Computed values

1. an extra Ag atom in amorphous SiO2 with one OH group to six Si, charge 0, mean over cells' lowest sites: DFT-r2SCAN (remark: this method missed its lab check; the glass is a bond-switching model) nearest-neighbor distance of Ag 3.05 angstrom